DFT results

- ordered Sc0.5In0.5N (No. 12), biaxial ε_∥ = -2.25%, (001) plane: PET-MAD-S 1.6 (machine-learned potential) (remark: without LO-TO splitting) maximum zone-center phonon frequency (no LO-TO splitting) 636 cm-1
- ordered In0.5Ga0.5N (No. 115), +1% (001) biaxial strain, out-of-plane dimension fixed: GFN1-xTB (tight binding) (remark: without LO-TO splitting) maximum zone-center phonon frequency (no LO-TO splitting) 426 cm-1
- ZrN (No. 194), -1.5% (11-20) biaxial strain, out-of-plane dimension fixed: LDA (remark: without LO-TO splitting) maximum zone-center phonon frequency (no LO-TO splitting) 696 cm-1
- MgZn5O6 (No. 146): rigid-ion Morse (force field) (remark: without LO-TO splitting) maximum zone-center phonon frequency (no LO-TO splitting) 652 cm-1
- TiMo (No. 65), uniaxial [010] strain of -2.4%, laterally clamped: SevenNet-l3i5 (machine-learned potential) (remark: without LO-TO splitting) maximum zone-center phonon frequency (no LO-TO splitting) 234 cm-1
- rutile-type ZrO2, biaxial ε_∥ = +1.2%, (100) plane: PBE (remark: without LO-TO splitting) maximum zone-center phonon frequency (no LO-TO splitting) 741 cm-1 [lab value: unstrained ZrO2 (monoclinic, P21/c): highest zone-centre phonon 757 cm⁻¹ (highest Raman-active mode, Raman spectroscopy)]
- ordered Mg0.5Cd0.5Se (No. 156), lattice fixed to that of MgCdS2: PET-MAD-S 1.6 (machine-learned potential) (remark: without LO-TO splitting) maximum zone-center phonon frequency (no LO-TO splitting) 336 cm-1
- B2 MgTl (Pm-3m), +1.5% biaxial strain in the (001) plane: PET-MAD-S 1.6 (machine-learned potential) (remark: without LO-TO splitting) maximum zone-center phonon frequency (no LO-TO splitting) 147 cm-1